Calculated properties

With PBEsol+D3(BJ), we obtain for the neutral arsenic self-interstitial in triclinic In<sub>2</sub>AlPAs<sub>2</sub> (P1) (pure-element reservoirs, 24-atom supercell) (remark: doubtful: it includes the strain energy of another functional's geometry) a formation energy of 2.78 eV. Calculations on the neutral antimony self-interstitial in monoclinic GaAl<sub>2</sub>PSb<sub>2</sub> (Cm) (pure-element reservoirs, 30-atom supercell) with LDA (remark: doubtful: it includes the strain energy of another functional's geometry) yield a formation energy of 2.27 eV. With HSE, we obtain for a neutral Pd interstitial in LaYPd5Ga2 (P4/mmm) (36-atom cell, from the pure elements) (remark: doubtful: it includes the strain energy of another functional's geometry) a formation energy of 0.41 eV. With r²SCAN, we obtain for a neutral N vacancy (site 3 of 3) in Hf4ZrC2N3 (I4mm) (50-atom cell, from the pure elements) (remark: doubtful) a formation energy of 3.61 eV. With LDA, we obtain for a neutral O interstitial in Zr8NO3 (C2/m) (36-atom cell, from the pure elements) (remark: doubtful: it includes the strain energy of another functional's geometry) a formation energy of -5.95 eV. Calculations on neutral molybdenum on the iron site in cubic MgMoFe<sub>4</sub> (F-43m) (pure-element reservoirs, 24-atom supercell) with SevenNet-l3i5 (machine-learned potential) yield a formation energy of 0.17 eV. With HSE, we obtain for a neutral nitrogen vacancy (site 3 of 3) in orthorhombic Nb<sub>4</sub>WCr<sub>3</sub>N<sub>4</sub> (Amm2) (pure-element reservoirs, 24-atom supercell) (remark: doubtful: it includes the strain energy of another functional's geometry) a formation energy of 2.83 eV. Calculations on a neutral zirconium vacancy in tetragonal Zr<sub>2</sub>PtNi<sub>3</sub>Si<sub>4</sub> (P-4m2) (pure-element reservoirs, 40-atom supercell) with MACE-MPA-0 (machine-learned potential) yield a formation energy of 3.68 eV. With PET-OMat-S (machine-learned potential), we obtain for a neutral potassium monovacancy (V_{K}) (site 2 of 2) in RbK₂LaI₆ (R3) (30-atom supercell, elemental reference states) a formation energy of 3.22 eV. Calculations on neutral interstitial nitrogen in trigonal Mg<sub>3</sub>Y<sub>3</sub>IrPt<sub>2</sub> (P31m) (pure-element reservoirs, 27-atom supercell) with SevenNet-l3i5 (machine-learned potential) yield a formation energy of -1.16 eV. With PET-OMat-S (machine-learned potential), we obtain for a neutral carbon vacancy (next to 1 Hf, 4 Nb and 1 Ta) in tetragonal HfTaNbC<sub>3</sub> (P4mm) (pure-element reservoirs, 48-atom supercell) a formation energy of 0.38 eV. Calculations on a neutral phosphorus vacancy (site 2 of 2) in tetragonal Sr<sub>8</sub>AsP<sub>5</sub> (I-4) (pure-element reservoirs, 28-atom supercell) with HSE (remark: doubtful: it includes the strain energy of another functional's geometry) yield a formation energy of -0.73 eV. Calculations on a neutral vanadium vacancy (site 1 of 2) in hexagonal V<sub>4</sub>AuCuC<sub>2</sub> (P-6m2) (pure-element reservoirs, 32-atom supercell) with GGA-PBEsol yield a formation energy of 3.87 eV. With r²SCAN, we obtain for a neutral Al vacancy (site 1 of 7) in Al7P5As2 (Cm) (42-atom cell, from the pure elements) a formation energy of 5.43 eV. Calculations on a neutral Ba vacancy (12-fold site) in Ba3Sc2O7 (I4/mmm) (24-atom cell, from the pure elements) with LDA (remark: doubtful: it includes the strain energy of another functional's geometry) yield a formation energy of 10.15 eV. With r2SCAN+SOC, we obtain for a neutral tin vacancy in trigonal Ba<sub>3</sub>Sn<sub>2</sub>BiO<sub>9</sub> (P-3m1) (pure-element reservoirs, 30-atom supercell) (remark: doubtful: it includes the strain energy of another functional's geometry) a formation energy of 9.20 eV.